Computed values

C6* chain scission to 2 CCC* over Si-terminated TaSi2(10-12) (chain-C6: a chain of bare carbon atoms) was studied in RPBE//rev-vdW-DF2 (remark: not checked against measurements; the surface itself rearranges), where its reaction energy (each species adsorbed separately) equals -0.26 eV.
Within r²SCAN+rVV10, the etch step (*Si)SiCl3 + Cl(g) → *Si• + SiCl4(g) (Cl• breaking the last Si-Si back bond; once the site has reacted with 2 Cl2) on Si(100)-(2×1), with one Cl on each dimer atom (1.18 nm² cell) (remark: not checked against measurements; includes the strain of a crowded layer; its electronic state is in doubt; without the halogen atom's spin-orbit coupling) is found to have a reaction energy (from the separated reactants to the adsorbed products, before desorption) of -4.81 eV.
Within optB88-vdW//rev-vdW-DF2, the bond scission of adsorbed NH2NH that gives NHNH* and H* on iridium (111) (remark: not checked against measurements) is found to have a reaction energy (each species adsorbed separately) of 0.23 eV.
the fragmentation of adsorbed SiClOH into OH and SiCl adspecies on Si-terminated t-WSi2(112) was studied in RPBE//rev-vdW-DF2 (remark: not checked against measurements), where its reaction energy (each species adsorbed separately) equals -0.27 eV.
Within r²SCAN on r²SCAN+rVV10 geometries, the reaction Si-CH3 + H2O → Si-OH + CH4 of one molecule with one Si-CH3 bond in porous organosilicate glass (SiCOH) with two methyl groups to three Si (modelled as Si27C18O45H54) (at one 1.84 Å bond picked as typical, with the attacked Si bonded to 3 O and 1 C, and the leaving C to 3 H and 1 Si at angles of 111°, 111° and 112° to the bond) (remark: the same calculation in r2SCAN+rVV10 missed its lab check on reaction energies; the glass is a bond-switching model) is found to have a reaction energy (from the free gas and the empty glass, with the by-product removed to the gas, negative if favourable) of -1.25 eV.
the elementary step CH3N* → CH3* + N* on the Al-terminated (110) surface of γ-TiAl was studied in r²SCAN+rVV10//rev-vdW-DF2 (remark: not checked against measurements; the slab's lower magnetic state isn't used), where its reaction energy (each species adsorbed separately) equals -0.62 eV.
The reaction Hf-O + HCl → Hf-Cl + H-O of one molecule with one Hf-O bond in amorphous-phase HfO2 (one typical site: 2.12 Å bond, attacked Hf with 6 O neighbors, leaving O with 4 Hf neighbors, angles to the bond 89°, 102° and 137°) was studied in r²SCAN+rVV10 (remark: this method missed its lab check on reaction energies; a learned potential made the glass; other bonds change too; the search is unsure in glasses with a metal; the molecule falls apart with no barrier), where its reaction energy (from the free gas and the empty glass, negative if favourable) equals 1.61 eV.
Within rev-vdW-DF2, the bond scission of adsorbed CHC that gives C2* and H* on molybdenum (110) (remark: not checked against measurements) is found to have a reaction energy (each species adsorbed separately) of -0.15 eV.
Within r²SCAN+rVV10//rev-vdW-DF2, the dissociation of adsorbed RuOF into adsorbed RuO and F on N-precovered Ru(0001) (5.9 N atoms per nm²) (supercell area of 1.02 nm²) (remark: this method puts whole depositions too far uphill) is found to have a reaction energy (each species adsorbed separately) of -0.05 eV.
The reaction As (adatom) + P (top layer) → As (top layer) + P (adatom) (an adatom's exchange into the top layer) on clean GaP(110) surface (1.25 nm² supercell) was studied in rev-vdW-DF2//r²SCAN+rVV10 (remark: not checked against measurements), where its reaction energy equals 0.43 eV.
Within r²SCAN+rVV10//rev-vdW-DF2, the reaction CH2C* → CH2* + C* on Si-terminated C54-TiSi2(111) (remark: not checked against measurements; the surface itself rearranges) is found to have a reaction energy (each species adsorbed separately) of 0.06 eV.
Within RPBE//rev-vdW-DF2, the elementary step cyclo[CH2CH2CH2CH2CH2CH2CH2CH]* ⟶ cyclo[CH2CH2CH2CH2CH2CH2CHCH]* + H* on the Al-terminated (001) facet of θ-phase CuAl2 (remark: not checked against measurements) is found to have a reaction energy (each species adsorbed separately) of 0.28 eV.